Simulation summary

With r2SCAN+rVV10, we obtain for the reaction S-S + NH3 → S-NH2 + H-S of one molecule with one S-S bond in GeS₂ glass (at one typical 2.06 Å bond, attacked S bonded to 1 S and 1 Ge, leaving S bonded to 1 S and 1 Ge at 94° to the bond) (remark: this method missed its lab check on reaction energies; a learned potential made the glass; includes a lasting rearrangement of the glass) a ΔG_rxn (25 °C, each gas at 1 bar) of 1.01 eV, a ΔG_rxn (400 °C, each gas at 1 bar) of 1.57 eV and a ΔG_rxn (900 °C, each gas at 1 bar) of 2.26 eV.
With r2SCAN+rVV10, we obtain for the reaction Ga-O + NH3 → Ga-NH2 + H-O of one molecule with one Ga-O bond in InGaZnO₄ glass (reaction at Ga in 4-fold O coordination, cleaving a representative 1.84 Å bond to O that is linked to 2 Ga and 1 Zn at 115° and 122° to the cleaved bond) (remark: this method missed its lab check on reaction energies; a learned potential made the glass; other bonds change too; the search is unsure in glasses with a metal; the attacked bond doesn't fully break; includes a lasting rearrangement of the glass) a ΔG_rxn (25 °C, each gas at 1 bar) of 2.09 eV, a ΔG_rxn (400 °C, each gas at 1 bar) of 2.78 eV and a ΔG_rxn (900 °C, each gas at 1 bar) of 3.66 eV.